DFT results

Within r²SCAN+rVV10, trigonal WV3S2Se6 [P3m1] (in the WMo3S2Se6 lattice) is found to have a ⟨dNN⟩ of 2.456 angstrom and an average nearest-neighbor distance at the 6-coordinate V site of 2.447 angstrom.
Sc2TaMn3 [P4/mmm] was studied in MACE-MPA-0 (machine-learned potential), where its minimum optical phonon frequency ω_min at the Γ point (imaginary modes negative) equals 70.94 cm^-1.
tetragonal BaSrCa2Bi2O [I4mm] was studied in PBEsol+D3(BJ) (remark: doubtful: it includes the strain energy of another functional's geometry), where its formation energy from the elements equals -1.7 eV/atom.
Within DFT (r2SCAN), orthorhombic Ru5Al2In [Cmmm] (in the Ni5Al2In lattice) is found to have a ⟨dNN⟩ of 2.522 angstrom and an average nearest-neighbor distance at the 12-coordinate Ru site of 2.588 angstrom.
Within hybrid DFT (HSE06), tetragonal Zr4NiGa [P4/mcc] is found to have a density of states within about 0.4 eV of the Fermi energy of 0.854 states/eV per atom.
hexagonal La2GaAl2Sn [P-6m2] was studied in DFT (r2SCAN), where its formation energy from the elements equals -0.7 eV/atom.
Within GAM, YAgSeTe [R-3m] (on the lattice of LaAgSeTe) is found to have a calculated minimum direct band gap of 1.747 eV.
Within HSE06+D3, monoclinic Ge3As2Sb [C2/m] ((001) in-plane biaxial strain of +1.5%) is found to have a calculated energy gap of 0.7 eV.
rhombohedral Co3Cu2AgIn2 [R3m] was studied in r²SCAN+rVV10, where its calculated energy gap equals 0.0 eV.
Within DFT (PBEsol), orthorhombic ordered MgS0.2Se0.8 [Immm] is found to have a speed of sound (shear waves, polycrystal) of 3.412 km/s and a Debye temperature from elastic wave velocities of 416.6 K.
monoclinic Cd2Sn2PSb3 [C2] ((001) in-plane biaxial strain of -1.2%) was studied in DFT (r2SCAN) (remark: doubtful: the gap is so narrow that the bands may be crossed or inverted), where its calculated energy gap equals 0.0 eV.
Within DFT (PBEsol), monoclinic MgAg2GeSe4 [C2] is found to have a volume of 25 A^3/atom.
Measurements on unstrained CoPt (CuAu type, P4/mmm) find a saturation moment per atom of 1 μB (0 K, ordered state). trigonal CoPt [P-3m1] ((0001) in-plane biaxial strain of +0.5%) was studied in MS0, where its net magnetic moment μ equals 1.1 μB/atom.
tetragonal ordered Hf0.75Zr0.25O2 [I-42m] was studied in DFT (r2SCAN) (remark: without LO-TO splitting), where its maximum zone-center phonon frequency (no LO-TO splitting) equals 718 cm^-1.
tetragonal Ni2AgSb [P4/mmm] was studied in hybrid DFT (HSE06), where its formation energy from the elements equals 0.0 eV/atom.
trigonal NaTi2Cl6 [P-31m] was studied in SevenNet-0 (machine-learned potential) (remark: without LO-TO splitting), where its maximum zone-center phonon frequency (no LO-TO splitting) equals 254 cm^-1.